Computed values

crystal  system  theory  remark  result
pristine Mo(110)  reaction Mo(CO)6 → Mo(CO)5* + CO* at a full inhibitor layer of HCOOH (bound by HCOOH → CHO2* + ½ H2; 7.2 per nm²), cell footprint 1.54 nm²  rev-vdW-DF2//r2SCAN+rVV10  not checked against measurements; the inhibitors move aside, over an unknown barrier  E_TS relative to the separated reactants 3.02 eV; activation barrier relative to the adsorbed state 3.32 eV; E_TS(inhibited) − E_TS(uninhibited), each at its best site 7.65 eV; energy change of reaction from isolated reactants to adsorbed products 1.10 eV
Au_3 on clean Ge(100)-p(2×2) with buckled dimers  minimum-energy surface-parallel geometry  r2SCAN+rVV10  may include a change of the surface itself  min. d(Au–Au), intracluster 2.69 Å; shortest bond length to surface Ge 2.39 Å; sum of the Bader charges of the cluster atoms -0.77 e; net spin magnetization of the cluster by Hirshfeld partitioning 0.0 μ_B; cluster adhesion energy referenced to the unrelaxed gas-phase cluster in its supported shape (positive means bound) 6.16 eV
bare, unpassivated amorphous InGaZnO4  C atom (bonded to 2 H, O and C; C-O 1.41 Å, C-C 1.51 Å; one of 3 alike) of intact adsorbed Si(OEt)4, surface concentration Γ = 0.86 nm⁻²  PBEsol ΔSCF on r2SCAN+rVV10 geometries  its lab check passed, but had no case like this; one small patch, and a learned potential made the glass; at best metastable, as a reacted form is lower  C 1s XPS binding energy referred to the vacuum level of the surface before adsorption and calibrated to a single measured peak 291.85 eV
Ru(0001), with a quarter layer of O in hcp hollows (2×2)  N atom (bonded to H and 2 C) of intact adsorbed imidazole, coverage 0.99 per nm²  RPBE ΔSCF on r2SCAN+rVV10 geometries  its lab check passed, but had no case like this; the hole is probably overscreened in this small cell  N 1s XPS peak position on a Fermi-referenced binding-energy scale calibrated with one measured line 401.25 eV